Relaxed structures from a DFT study of N on C's site at the Si core of the Frank partial of vacancy type in SiC (P63mc)

They can include metastable forms and reference structures, such as a clean host or a free molecule. Learned potentials proposed many of the starting structures, and made any amorphous part.

The defect in the perfect supercell (C383NSi384, charge +1), relaxed in r2SCAN:
768
Lattice="15.992 -20.1532 0 15.992 20.1532 0 0 0 12.3107" pbc="T T T"
C 16 -18.282 0.013
C 17.769 -15.744 0.001
Si 15.993 -15.115 0.001
C 10.662 -13.228 0
C 15.992 -13.23 0
C 21.322 -13.23 0.001
Si 14.215 -12.596 0
Si 19.546 -12.596 0
C 8.885 -10.702 0
C 14.215 -10.703 0
C 19.546 -10.703 0
Si 10.662 -10.078 0
Si 15.992 -10.078 0
Si 21.323 -10.078 0
C 10.661 -8.19 0
C 15.992 -8.19 0
C 21.323 -8.19 0
Si 7.108 -7.559 0
Si 12.438 -7.558 0
Si 17.769 -7.558 0
Si 23.099 -7.559 0
C 7.106 -5.662 0
C 12.438 -5.664 0
C 17.769 -5.664 0
C 23.1 -5.664 0
Si 10.662 -5.04 0
Si 15.992 -5.04 0
Si 21.322 -5.04 0
Si 26.651 -5.041 0
C 10.66 -3.151 0
C 15.992 -3.151 0
C 21.323 -3.151 0
C 26.654 -3.151 0
C 5.328 -3.149 0
Si 8.885 -2.52 0
Si 14.215 -2.52 0
Si 19.545 -2.52 0
Si 24.874 -2.52 0
C 3.534 -0.628 0.005
C 8.882 -0.625 0
C 14.214 -0.625 0
C 19.546 -0.625 0
C 24.878 -0.625 0
C 30.222 -0.628 0.014
Si 5.332 0.001 0.002
Si 10.662 -0.001 0
Si 15.992 -0.001 0
Si 21.322 -0.001 0
Si 26.651 0 0
C 5.327 1.885 0
C 10.66 1.887 0
C 15.992 1.887 0
C 21.323 1.887 0
C 26.654 1.887 0
Si 7.109 2.519 0
Si 12.439 2.519 0
Si 17.769 2.518 0
Si 23.098 2.519 0
Si 28.426 2.521 -0.001
C 7.106 4.412 0
C 12.438 4.414 0
C 17.769 4.414 0
C 23.1 4.413 0
C 28.43 4.412 0
Si 5.331 5.037 0
Si 10.662 5.037 0
Si 15.992 5.037 0
Si 21.322 5.037 0
Si 26.651 5.038 0
C 10.661 6.926 0
C 15.992 6.927 0
C 21.323 6.926 0
Si 8.885 7.557 0
Si 14.215 7.557 0
Si 19.546 7.557 0
Si 24.876 7.557 0
C 8.885 9.451 0
C 14.216 9.453 0
C 19.546 9.453 0
Si 10.661 10.075 0
Si 15.992 10.075 0
Si 21.323 10.075 0
C 10.662 11.965 0
C 15.992 11.967 0
C 21.322 11.966 0.001
Si 12.437 12.594 0
Si 17.769 12.594 0
C 12.438 14.491 0
C 17.769 14.495 0
Si 15.994 15.111 0.003
C 15.996 17.023 0.006
Si 14.208 17.629 0.002
Si 15.097 -17.632 1.539
C 15.105 -15.744 1.539
Si 13.325 -15.115 1.539
Si 18.657 -15.114 1.539
C 13.327 -13.229 1.539
C 18.657 -13.23 1.539
Si 11.549 -12.596 1.539
Si 16.881 -12.596 1.539
C 11.55 -10.703 1.539
C 16.88 -10.703 1.539
C 22.211 -10.703 1.539
Si 7.996 -10.078 1.539
Si 13.327 -10.078 1.539
Si 18.657 -10.078 1.539
C 7.996 -8.189 1.539
C 13.327 -8.19 1.539
C 18.657 -8.19 1.539
C 23.988 -8.189 1.539
Si 9.774 -7.559 1.539
Si 15.104 -7.558 1.539
Si 20.434 -7.558 1.539
Si 25.764 -7.559 1.539
C 9.772 -5.663 1.539
C 15.103 -5.664 1.539
C 20.434 -5.664 1.539
C 25.765 -5.663 1.539
Si 7.997 -5.041 1.539
Si 13.327 -5.04 1.539
Si 18.657 -5.04 1.539
Si 23.987 -5.04 1.539
C 7.994 -3.151 1.539
C 13.326 -3.151 1.539
C 18.657 -3.151 1.539
C 23.988 -3.151 1.539
C 29.318 -3.151 1.539
C 2.658 -3.13 1.539
Si 6.221 -2.521 1.539
Si 11.55 -2.52 1.539
Si 16.88 -2.52 1.539
Si 22.21 -2.52 1.539
Si 27.537 -2.521 1.539
N 0.889 -0.627 1.539
C 6.214 -0.626 1.539
C 11.549 -0.625 1.539
C 16.88 -0.625 1.539
C 22.212 -0.625 1.539
C 27.545 -0.626 1.539
Si 2.688 0.004 1.539
Si 7.997 -0.001 1.539
Si 13.327 -0.001 1.539
Si 18.657 -0.001 1.539
Si 23.987 -0.001 1.539
Si 29.311 0.005 1.539
C 2.651 1.871 1.539
C 7.994 1.887 1.539
C 13.326 1.887 1.539
C 18.657 1.887 1.539
C 23.988 1.887 1.539
C 29.319 1.887 1.539
Si 4.445 2.516 1.539
Si 9.774 2.519 1.539
Si 15.104 2.518 1.539
Si 20.434 2.519 1.539
Si 25.762 2.52 1.539
C 4.438 4.407 1.539
C 9.772 4.413 1.539
C 15.103 4.414 1.539
C 20.434 4.413 1.539
C 25.765 4.413 1.539
Si 7.997 5.038 1.539
Si 13.327 5.037 1.539
Si 18.657 5.037 1.539
Si 23.986 5.038 1.539
C 7.996 6.925 1.539
C 13.327 6.927 1.539
C 18.657 6.927 1.539
C 23.988 6.926 1.539
Si 6.22 7.557 1.539
Si 11.55 7.557 1.539
Si 16.88 7.557 1.539
Si 22.211 7.557 1.539
C 11.55 9.452 1.539
C 16.881 9.453 1.539
C 22.211 9.452 1.539
Si 7.996 10.075 1.539
Si 13.327 10.075 1.539
Si 18.657 10.075 1.539
C 13.327 11.966 1.539
C 18.657 11.967 1.539
Si 15.103 12.594 1.539
Si 20.434 12.595 1.539
C 15.104 14.495 1.539
C 20.431 14.497 1.539
Si 13.323 15.11 1.539
Si 18.655 15.111 1.539
Si 16.881 17.608 1.539
C 16 -18.282 3.066
Si 17.773 -17.631 3.083
C 17.769 -15.744 3.077
Si 15.993 -15.115 3.077
C 10.662 -13.228 3.078
C 15.992 -13.23 3.077
C 21.322 -13.23 3.077
Si 14.215 -12.596 3.078
Si 19.546 -12.596 3.078
C 8.885 -10.702 3.078
C 14.215 -10.703 3.078
C 19.546 -10.703 3.078
Si 10.662 -10.078 3.078
Si 15.992 -10.078 3.078
Si 21.323 -10.078 3.078
C 10.661 -8.19 3.078
C 15.992 -8.19 3.078
C 21.323 -8.19 3.078
Si 7.108 -7.559 3.078
Si 12.438 -7.559 3.078
Si 17.769 -7.558 3.078
Si 23.099 -7.559 3.078
C 7.106 -5.663 3.077
C 12.438 -5.664 3.078
C 17.769 -5.664 3.078
C 23.1 -5.664 3.078
Si 5.332 -5.041 3.079
Si 10.662 -5.04 3.078
Si 15.992 -5.04 3.078
Si 21.322 -5.04 3.078
Si 26.651 -5.041 3.078
C 10.66 -3.151 3.078
C 15.992 -3.151 3.078
C 21.323 -3.151 3.078
C 26.654 -3.151 3.078
C 5.328 -3.15 3.077
Si 3.557 -2.524 3.085
Si 8.885 -2.52 3.078
Si 14.215 -2.52 3.078
Si 19.545 -2.52 3.078
Si 24.874 -2.52 3.078
C 3.534 -0.628 3.073
C 8.882 -0.625 3.077
C 14.214 -0.625 3.078
C 19.546 -0.625 3.078
C 24.878 -0.625 3.078
C 30.222 -0.627 3.064
Si 5.332 0.001 3.075
Si 10.662 -0.001 3.078
Si 15.992 -0.001 3.078
Si 21.322 -0.001 3.078
Si 26.651 0 3.078
Si 31.973 0.004 3.098
C 5.327 1.885 3.078
C 10.66 1.887 3.078
C 15.992 1.887 3.078
C 21.323 1.887 3.078
C 26.654 1.887 3.078
Si 7.109 2.519 3.078
Si 12.439 2.519 3.078
Si 17.769 2.518 3.078
Si 23.098 2.519 3.078
Si 28.426 2.521 3.078
C 7.106 4.412 3.077
C 12.438 4.414 3.078
C 17.769 4.414 3.078
C 23.1 4.413 3.078
C 28.43 4.412 3.078
Si 5.331 5.037 3.078
Si 10.662 5.037 3.078
Si 15.992 5.037 3.078
Si 21.322 5.037 3.078
Si 26.651 5.038 3.078
C 10.661 6.926 3.078
C 15.992 6.927 3.078
C 21.323 6.926 3.078
Si 8.885 7.557 3.078
Si 14.215 7.557 3.078
Si 19.546 7.557 3.078
Si 24.876 7.557 3.078
C 8.885 9.451 3.078
C 14.216 9.453 3.078
C 19.546 9.453 3.078
Si 10.661 10.075 3.078
Si 15.992 10.075 3.078
Si 21.323 10.075 3.077
C 10.662 11.965 3.078
C 15.992 11.967 3.077
C 21.322 11.966 3.077
Si 12.437 12.594 3.078
Si 17.769 12.594 3.078
C 12.438 14.491 3.078
C 17.769 14.495 3.078
Si 15.994 15.111 3.075
C 15.996 17.023 3.072
Si 14.208 17.629 3.076
Si 15.102 -17.638 4.619
C 15.106 -15.747 4.613
Si 13.326 -15.117 4.616
Si 18.659 -15.114 4.618
C 13.328 -13.23 4.616
C 18.657 -13.229 4.616
Si 11.549 -12.597 4.617
Si 16.881 -12.596 4.617
C 11.55 -10.703 4.617
C 16.88 -10.703 4.617
C 22.211 -10.702 4.616
Si 7.996 -10.078 4.616
Si 13.327 -10.078 4.617
Si 18.657 -10.078 4.617
C 7.996 -8.189 4.616
C 13.327 -8.19 4.617
C 18.657 -8.19 4.617
C 23.988 -8.189 4.617
Si 9.773 -7.559 4.617
Si 15.104 -7.559 4.617
Si 20.434 -7.558 4.617
Si 25.764 -7.559 4.617
C 9.772 -5.664 4.616
C 15.103 -5.664 4.617
C 20.434 -5.664 4.617
C 25.765 -5.663 4.617
Si 7.997 -5.041 4.617
Si 13.327 -5.04 4.617
Si 18.657 -5.04 4.617
Si 23.987 -5.04 4.617
C 2.666 -3.151 4.618
C 7.994 -3.151 4.616
C 13.326 -3.151 4.616
C 18.657 -3.151 4.617
C 23.989 -3.151 4.617
C 29.321 -3.149 4.615
Si 6.22 -2.521 4.618
Si 11.55 -2.52 4.617
Si 16.88 -2.52 4.617
Si 22.21 -2.52 4.617
Si 27.54 -2.521 4.616
C 0.894 -0.627 4.6
C 6.212 -0.626 4.614
C 11.548 -0.625 4.616
C 16.88 -0.625 4.617
C 22.212 -0.625 4.617
C 27.549 -0.626 4.612
Si 2.67 0.005 4.623
Si 7.996 -0.001 4.615
Si 13.327 -0.001 4.617
Si 18.657 -0.001 4.617
Si 23.988 -0.001 4.617
Si 29.32 0.001 4.618
C 2.666 1.887 4.617
C 7.994 1.887 4.616
C 13.326 1.887 4.617
C 18.657 1.887 4.617
C 23.989 1.887 4.617
C 29.321 1.885 4.614
Si 4.446 2.522 4.619
Si 9.774 2.519 4.616
Si 15.104 2.518 4.617
Si 20.434 2.519 4.617
Si 25.763 2.519 4.617
C 4.442 4.412 4.617
C 9.772 4.413 4.616
C 15.103 4.414 4.617
C 20.434 4.413 4.617
C 25.765 4.413 4.617
Si 7.997 5.038 4.617
Si 13.327 5.037 4.617
Si 18.657 5.037 4.617
Si 23.987 5.037 4.617
C 7.996 6.925 4.616
C 13.327 6.926 4.617
C 18.657 6.927 4.617
C 23.988 6.926 4.617
Si 6.22 7.557 4.616
Si 11.55 7.557 4.617
Si 16.88 7.557 4.617
Si 22.211 7.557 4.616
C 11.55 9.453 4.617
C 16.88 9.453 4.616
C 22.211 9.452 4.616
Si 7.996 10.075 4.617
Si 13.327 10.075 4.617
Si 18.657 10.074 4.616
C 13.328 11.967 4.616
C 18.657 11.966 4.616
Si 15.104 12.596 4.616
Si 20.435 12.593 4.617
C 15.106 14.498 4.614
C 20.434 14.49 4.617
Si 13.325 15.112 4.616
Si 18.66 15.11 4.619
Si 16.886 17.629 4.622
Si 15.99 -20.152 6.157
C 15.995 -18.268 6.154
Si 17.771 -17.631 6.158
C 17.77 -15.741 6.155
Si 15.993 -15.116 6.155
C 10.662 -13.228 6.155
C 15.992 -13.23 6.155
C 21.323 -13.228 6.155
Si 14.215 -12.596 6.155
Si 19.547 -12.596 6.155
C 8.885 -10.702 6.155
C 14.215 -10.703 6.155
C 19.546 -10.703 6.155
Si 10.662 -10.078 6.155
Si 15.992 -10.078 6.155
Si 21.323 -10.078 6.155
C 10.661 -8.19 6.155
C 15.992 -8.19 6.155
C 21.323 -8.19 6.155
Si 7.108 -7.559 6.155
Si 12.438 -7.559 6.155
Si 17.769 -7.558 6.155
Si 23.099 -7.558 6.155
C 7.107 -5.664 6.155
C 12.438 -5.664 6.155
C 17.769 -5.664 6.155
C 23.1 -5.664 6.155
Si 5.333 -5.042 6.156
Si 10.662 -5.04 6.155
Si 15.992 -5.04 6.155
Si 21.322 -5.04 6.155
Si 26.653 -5.04 6.155
C 5.331 -3.151 6.156
C 10.66 -3.151 6.155
C 15.992 -3.151 6.155
C 21.323 -3.151 6.155
C 26.656 -3.15 6.155
Si 3.558 -2.522 6.158
Si 8.885 -2.52 6.155
Si 14.215 -2.52 6.155
Si 19.546 -2.52 6.155
Si 24.876 -2.52 6.155
C 3.552 -0.626 6.155
C 8.881 -0.625 6.154
C 14.214 -0.625 6.155
C 19.547 -0.625 6.155
C 24.88 -0.625 6.154
C 30.21 -0.626 6.154
Si 5.332 0 6.156
Si 10.661 -0.001 6.155
Si 15.992 -0.001 6.155
Si 21.323 -0.001 6.155
Si 26.655 -0.001 6.155
C 5.33 1.887 6.156
C 10.66 1.887 6.155
C 15.992 1.887 6.155
C 21.323 1.887 6.155
C 26.656 1.887 6.155
Si 7.11 2.52 6.156
Si 12.438 2.519 6.155
Si 17.769 2.518 6.155
Si 23.099 2.519 6.156
Si 28.429 2.519 6.156
C 7.107 4.413 6.155
C 12.438 4.414 6.155
C 17.769 4.414 6.155
C 23.1 4.413 6.155
C 28.432 4.412 6.155
Si 5.333 5.039 6.156
Si 10.662 5.037 6.155
Si 15.992 5.037 6.155
Si 21.322 5.037 6.155
Si 26.653 5.037 6.155
C 10.661 6.926 6.155
C 15.992 6.927 6.155
C 21.323 6.926 6.155
Si 8.885 7.557 6.155
Si 14.215 7.557 6.155
Si 19.546 7.556 6.155
Si 24.876 7.557 6.155
C 8.885 9.452 6.155
C 14.215 9.453 6.155
C 19.546 9.453 6.155
Si 10.662 10.075 6.155
Si 15.992 10.075 6.155
Si 21.323 10.074 6.155
C 10.662 11.965 6.155
C 15.992 11.967 6.155
C 21.323 11.964 6.155
Si 12.438 12.595 6.155
Si 17.769 12.593 6.156
C 12.44 14.492 6.155
C 17.769 14.491 6.155
Si 15.994 15.112 6.156
C 15.994 17.004 6.154
Si 14.215 17.632 6.156
Si 15.102 -17.634 7.694
C 15.105 -15.742 7.694
Si 13.326 -15.116 7.694
Si 18.659 -15.114 7.694
C 13.327 -13.229 7.694
C 18.657 -13.228 7.694
Si 11.549 -12.596 7.694
Si 16.88 -12.597 7.694
C 11.55 -10.703 7.694
C 16.88 -10.704 7.694
C 22.211 -10.702 7.694
Si 7.996 -10.079 7.694
Si 13.327 -10.078 7.694
Si 18.657 -10.078 7.694
C 7.996 -8.189 7.694
C 13.327 -8.19 7.694
C 18.657 -8.19 7.694
C 23.988 -8.189 7.694
Si 9.774 -7.559 7.694
Si 15.104 -7.559 7.694
Si 20.434 -7.558 7.694
Si 25.765 -7.558 7.694
C 9.773 -5.664 7.694
C 15.103 -5.664 7.694
C 20.434 -5.664 7.694
C 25.766 -5.663 7.694
Si 7.997 -5.041 7.694
Si 13.327 -5.04 7.694
Si 18.657 -5.04 7.694
Si 23.988 -5.04 7.694
C 2.666 -3.151 7.694
C 7.995 -3.151 7.694
C 13.326 -3.151 7.694
C 18.657 -3.151 7.694
C 23.99 -3.151 7.694
C 29.321 -3.15 7.694
Si 6.222 -2.521 7.694
Si 11.55 -2.52 7.694
Si 16.88 -2.52 7.694
Si 22.211 -2.52 7.694
Si 27.541 -2.52 7.694
C 0.891 -0.626 7.694
C 6.217 -0.626 7.694
C 11.547 -0.625 7.694
C 16.88 -0.625 7.694
C 22.214 -0.625 7.694
C 27.545 -0.625 7.694
Si 2.667 0.001 7.694
Si 7.997 -0.001 7.694
Si 13.326 -0.001 7.694
Si 18.657 -0.001 7.694
Si 23.989 -0.001 7.694
Si 29.318 -0.001 7.694
C 2.666 1.887 7.694
C 7.995 1.887 7.694
C 13.326 1.887 7.694
C 18.657 1.888 7.694
C 23.99 1.887 7.694
C 29.321 1.886 7.694
Si 4.445 2.521 7.694
Si 9.774 2.519 7.694
Si 15.104 2.518 7.694
Si 20.434 2.519 7.694
Si 25.765 2.519 7.694
C 4.442 4.413 7.694
C 9.773 4.413 7.694
C 15.103 4.414 7.694
C 20.434 4.414 7.694
C 25.766 4.412 7.694
Si 7.997 5.038 7.694
Si 13.327 5.037 7.694
Si 18.657 5.037 7.694
Si 23.988 5.037 7.694
C 7.996 6.926 7.694
C 13.327 6.926 7.694
C 18.657 6.927 7.694
C 23.988 6.926 7.694
Si 6.22 7.558 7.694
Si 11.55 7.557 7.694
Si 16.88 7.557 7.694
Si 22.211 7.556 7.694
C 11.55 9.452 7.694
C 16.88 9.453 7.694
C 22.211 9.452 7.694
Si 7.996 10.075 7.694
Si 13.327 10.075 7.694
Si 18.657 10.074 7.694
C 13.327 11.966 7.694
C 18.657 11.965 7.694
Si 15.103 12.594 7.694
Si 20.435 12.593 7.694
C 15.105 14.492 7.694
C 20.434 14.49 7.694
Si 13.326 15.113 7.694
Si 18.66 15.111 7.694
Si 16.884 17.631 7.694
Si 15.989 -20.152 9.232
C 15.995 -18.268 9.235
Si 17.771 -17.631 9.231
C 17.77 -15.741 9.233
Si 15.993 -15.116 9.233
C 10.662 -13.228 9.233
C 15.992 -13.23 9.234
C 21.323 -13.228 9.233
Si 14.215 -12.597 9.233
Si 19.547 -12.596 9.233
C 8.885 -10.702 9.233
C 14.215 -10.703 9.233
C 19.546 -10.703 9.233
Si 10.662 -10.078 9.233
Si 15.992 -10.078 9.233
Si 21.323 -10.078 9.233
C 10.661 -8.19 9.233
C 15.992 -8.19 9.233
C 21.323 -8.19 9.233
Si 7.108 -7.559 9.233
Si 12.438 -7.559 9.233
Si 17.769 -7.558 9.233
Si 23.099 -7.558 9.233
C 7.107 -5.664 9.233
C 12.438 -5.664 9.233
C 17.769 -5.664 9.233
C 23.1 -5.664 9.233
Si 5.333 -5.042 9.232
Si 10.662 -5.04 9.233
Si 15.992 -5.04 9.233
Si 21.322 -5.04 9.233
Si 26.653 -5.04 9.233
C 5.331 -3.151 9.233
C 10.66 -3.151 9.233
C 15.992 -3.151 9.233
C 21.323 -3.151 9.233
C 26.656 -3.15 9.233
Si 3.558 -2.522 9.23
Si 8.885 -2.52 9.233
Si 14.215 -2.52 9.233
Si 19.546 -2.52 9.233
Si 24.876 -2.52 9.233
C 3.552 -0.626 9.234
C 8.881 -0.625 9.234
C 14.214 -0.625 9.233
C 19.547 -0.625 9.233
C 24.88 -0.625 9.234
C 30.211 -0.626 9.235
Si 5.332 0 9.232
Si 10.661 -0.001 9.233
Si 15.992 -0.001 9.233
Si 21.323 -0.001 9.233
Si 26.655 -0.001 9.233
C 5.33 1.887 9.233
C 10.66 1.887 9.233
C 15.992 1.887 9.233
C 21.323 1.887 9.233
C 26.656 1.887 9.234
Si 7.11 2.52 9.233
Si 12.438 2.519 9.233
Si 17.769 2.518 9.233
Si 23.099 2.519 9.233
Si 28.429 2.519 9.233
C 7.107 4.413 9.233
C 12.438 4.414 9.233
C 17.769 4.414 9.233
C 23.1 4.413 9.233
C 28.432 4.412 9.234
Si 5.333 5.039 9.232
Si 10.662 5.037 9.233
Si 15.992 5.037 9.233
Si 21.322 5.037 9.233
Si 26.653 5.037 9.233
C 10.661 6.926 9.233
C 15.992 6.927 9.233
C 21.323 6.926 9.233
Si 8.885 7.557 9.233
Si 14.215 7.557 9.233
Si 19.546 7.557 9.233
Si 24.876 7.557 9.233
C 8.885 9.452 9.233
C 14.215 9.453 9.233
C 19.546 9.453 9.233
Si 10.662 10.075 9.233
Si 15.992 10.075 9.233
Si 21.323 10.074 9.233
C 10.662 11.965 9.233
C 15.992 11.967 9.233
C 21.323 11.964 9.233
Si 12.438 12.595 9.233
Si 17.769 12.593 9.233
C 12.44 14.492 9.233
C 17.769 14.491 9.233
Si 15.994 15.112 9.232
C 15.994 17.004 9.234
Si 14.215 17.632 9.232
Si 15.102 -17.638 10.77
C 15.106 -15.747 10.775
Si 13.326 -15.117 10.773
Si 18.659 -15.114 10.771
C 13.328 -13.23 10.772
C 18.657 -13.229 10.772
Si 11.55 -12.597 10.772
Si 16.881 -12.596 10.772
C 11.55 -10.703 10.772
C 16.88 -10.703 10.772
C 22.211 -10.702 10.772
Si 7.996 -10.078 10.772
Si 13.327 -10.078 10.772
Si 18.657 -10.078 10.772
C 7.996 -8.189 10.772
C 13.327 -8.19 10.772
C 18.657 -8.19 10.772
C 23.988 -8.189 10.772
Si 9.773 -7.559 10.772
Si 15.104 -7.558 10.772
Si 20.434 -7.558 10.772
Si 25.764 -7.559 10.772
C 9.772 -5.663 10.772
C 15.103 -5.664 10.772
C 20.434 -5.664 10.772
C 25.765 -5.663 10.772
Si 7.997 -5.041 10.772
Si 13.327 -5.04 10.772
Si 18.657 -5.04 10.772
Si 23.987 -5.04 10.772
C 2.666 -3.151 10.771
C 7.994 -3.151 10.772
C 13.326 -3.151 10.772
C 18.657 -3.151 10.772
C 23.989 -3.151 10.772
C 29.321 -3.149 10.773
Si 6.22 -2.521 10.771
Si 11.55 -2.52 10.772
Si 16.88 -2.52 10.772
Si 22.21 -2.52 10.772
Si 27.54 -2.521 10.773
C 0.894 -0.628 10.789
C 6.211 -0.626 10.774
C 11.548 -0.625 10.772
C 16.88 -0.625 10.772
C 22.212 -0.625 10.772
C 27.549 -0.626 10.776
Si 2.67 0.005 10.765
Si 7.996 -0.001 10.773
Si 13.327 -0.001 10.772
Si 18.657 -0.001 10.772
Si 23.988 -0.001 10.772
Si 29.32 0.001 10.77
C 2.666 1.887 10.771
C 7.994 1.887 10.772
C 13.326 1.887 10.772
C 18.657 1.887 10.772
C 23.989 1.887 10.772
C 29.322 1.885 10.774
Si 4.446 2.522 10.77
Si 9.774 2.519 10.772
Si 15.104 2.518 10.772
Si 20.434 2.519 10.772
Si 25.763 2.519 10.772
C 4.442 4.412 10.771
C 9.772 4.413 10.772
C 15.103 4.414 10.772
C 20.434 4.414 10.772
C 25.765 4.413 10.772
Si 7.997 5.038 10.772
Si 13.327 5.037 10.772
Si 18.657 5.037 10.772
Si 23.987 5.037 10.772
C 7.996 6.925 10.772
C 13.327 6.926 10.772
C 18.657 6.927 10.772
C 23.988 6.926 10.772
Si 6.22 7.557 10.772
Si 11.55 7.557 10.772
Si 16.88 7.557 10.772
Si 22.211 7.557 10.772
C 11.55 9.453 10.772
C 16.88 9.453 10.772
C 22.211 9.452 10.772
Si 7.996 10.075 10.772
Si 13.327 10.075 10.772
Si 18.657 10.074 10.772
C 13.328 11.967 10.772
C 18.657 11.966 10.772
Si 15.104 12.595 10.773
Si 20.435 12.593 10.771
C 15.106 14.498 10.774
C 20.434 14.49 10.772
Si 13.325 15.112 10.772
Si 18.66 15.109 10.769
Si 16.886 17.629 10.766
Si 17.773 -17.632 12.305
Si 5.332 -5.041 12.309
Si 3.557 -2.524 12.304
Si 31.973 0.004 12.29
